We ran r2SCAN+rVV10 on Tl2InBr3 (Cmcm) and found that its formation energy per atom is -0.87 eV/atom.

When Ba2Sr2BiBr5 (Immm) is calculated with r2SCAN+rVV10, the formation energy per atom is -2.15 eV/atom.

We ran r2SCAN on BaLaCuO4 (I4mm) (no spin) and found that its formation energy per atom is -2.41 eV/atom.

We ran r2SCAN+U on KCrCl3 (Pnma) and found that its formation energy per atom is -1.72 eV/atom. Experimentally, KCrCl3 (phase not stated) has a formation enthalpy of -1.767 eV/atom.

When SnMo3S3 (P63/m) is calculated with r2SCAN+rVV10, the formation energy per atom is -0.47 eV/atom.

When Ca2Cu2ZnSi3 (Amm2) is calculated with r2SCAN, the formation energy per atom is -0.44 eV/atom.

We ran r2SCAN on RbMg2PS (I4mm) and found that its formation energy per atom is -1.16 eV/atom.

We ran r2SCAN+rVV10 on NaBeBO3 (P21/c) and found that its formation energy per atom is -2.55 eV/atom.

We ran r2SCAN on CuAu7 (C2/m) and found that its formation energy per atom is 0.03 eV/atom.

We ran r2SCAN+D3 on RbZr3I6 (P-1) and found that its formation energy per atom is -1.09 eV/atom.

When LuCu4In (F-43m) is calculated with PBE, the formation energy per atom is -0.28 eV/atom.

When LiCo6Ge6 (P6/mmm) is calculated with r2SCAN, the formation energy per atom is -0.11 eV/atom.

When FeCoP (P-62m) is calculated with r2SCAN, the formation energy per atom is -0.42 eV/atom.

We ran r2SCAN+U on NiFeOF3 (P-421m) and found that its formation energy per atom is -2.17 eV/atom.

When YNb2Os3 (P4/mmm) is calculated with r2SCAN, the formation energy per atom is -0.26 eV/atom.

When Cs2HgPt2Se4 (Fmmm) is calculated with r2SCAN, the formation energy per atom is -0.72 eV/atom.